First-principles data

- ordered Al₀.₂₅Ga₀.₇₅As [Cm]: HSE06@PBE computed energy gap 1.5 eV; vs experimental value: Al0.25Ga0.75As (alloy, F-43m): band gap = 1.81 eV (film, 300 K, direct, reflectivity)
- MgGe₂SnO₅ [P3m1]: rVV10 (remark: doubtful: the gap is so narrow that the bands may be crossed or inverted) computed energy gap 0.0 eV
- Ti₃VAl₂C₂ (titanium vanadium aluminum carbide) [P3m1]: r2SCAN computed energy gap 0.0 eV
- Fe₂GaN₃ (iron gallium nitride) [Imm2]: PBEsol computed energy gap 0.0 eV
- Al2SeS [P-6m2]: PBE computed energy gap 1.2 eV
- PbZn₂PSb [P4mm], at 4 GPa: r2SCAN computed energy gap 0.0 eV
- Sr₂ZrRuO₆ (strontium zirconium ruthenium oxide) [P4/mbm], +2% uniaxial strain along [110]: LDA computed energy gap 0.0 eV
- Ga₄NAs₃ [Cmmm], at 12 GPa: WC computed energy gap 0.0 eV
- Al₄As₃ (aluminum arsenide) [R-3m], on the lattice of Sn4As3: LDA computed energy gap 0.0 eV
- Sc₂AlN₃ (scandium aluminum nitride) [P4/mmm]: AM05 computed energy gap 0.0 eV
- K4CdAs2 [R-3m]: HSE06@PBE computed energy gap 1.2 eV
- ordered Hf₀.₅Zr₀.₅O₂ [I4₁/a]: HSE06@PBE computed energy gap 6.3 eV
- AuInO₂ (gold indium oxide) [P6₃/mmc]: r2SCAN computed energy gap 0.2 eV
- GaScO3 [C2/m]: r2SCAN computed energy gap 3.9 eV
- NiMo intermetallic [P4/mmm]: r2SCAN computed energy gap 0.0 eV
- Hf3ZrSe5Te3 [Pm], -3% biaxial strain in the (001) plane: HSE06 computed energy gap 0.0 eV